1. hexagonal Ti (P63/mmc), kink in the alternating A- and B-type close-packed steps on the (0001) surface, unreconstructed kinked (-1 3 -2 18) surface with 9.0 Å terraces and a kink every 7.2 Å, A/B step average, mean over Ti sites with CN = 8 (r_cut = 3.41 Å): DFT (PBEsol) outward displacement from the bulk position normal to the vicinal surface -0.20 Å, mean bond-length relaxation (d − d_bulk)/d_bulk -1.8 %, centre of gravity of the occupied d states referenced to the Fermi energy -1.05 eV
2. (111)-oriented cubic MgO surface (Fm-3m), slab thickness 17.0 Å, surface cell 1×1, ions relaxed, plane spacing d = 1.21 Å at the cut, as-cut terminations O and Mg, Mg side, O atom at depth 1.22 Å (outermost atom at 0): r2SCAN meta-GGA (remark: may depend on the slab's thickness) vertical shift from the bulk lattice site (positive towards the vacuum) 0.01 Å, displacement parallel to the surface from the ideal bulk site 0.00 Å, Bader charge -1.88 e, d_min(O-Mg) 2.101 Å, magnetic moment on the atom 0.00 μ_B
3. Ni (Fm-3m), kink in the B step (close-packed, with a triangular microfacet) on the (111) surface, unreconstructed, from the vicinal (9 11 5) surface with kinks 6.1 Å apart and terraces 7.1 Å wide, for the Ni atom with 10 neighbours within 2.94 Å: DFT (PBEsol) outward displacement from the bulk position normal to the vicinal surface 0.03 Å, mean bond-length relaxation (d − d_bulk)/d_bulk -0.3 %, centre of gravity of the occupied d states referenced to the Fermi energy -1.92 eV, magnetic moment on the atom 0.65 μ_B
4. NiSi2, loosely packed step along the [11-2] direction on the (111) facet, C1 (fluorite), unreconstructed, vicinal plane: (597), terrace: 13.3 Å wide with a complete Si-Ni-Si top layer, step: one layer high and stoichiometric, edge: most stable in PBEsol at the centre of the chemical potential window, lowest coordination number: 5 (Si), site: Ni with coordination number 5 within 2.80 Å: DFT (PBEsol) outward displacement from the bulk position normal to the vicinal surface -0.20 Å, mean bond-length relaxation (d − d_bulk)/d_bulk -2.9 %, centre of gravity of the occupied d states referenced to the Fermi energy -2.51 eV
5. CoSi2, loosely packed step along the [11-2] direction on the (111) facet, CaF2-type, unreconstructed vicinal (597), 13.2 Å wide terraces terminated by a complete Si-Co-Si trilayer, monolayer-high step, lowest-energy edge (PBEsol, midpoint of the chemical potential range), 1 extra Si per period beyond the bulk and terrace composition, least coordinated atom Si (CN = 5), average for Si sites with CN = 6 within 2.76 Å: DFT (PBEsol) outward displacement from the bulk position normal to the vicinal surface -0.11 Å, mean bond-length relaxation (d − d_bulk)/d_bulk -1.9 %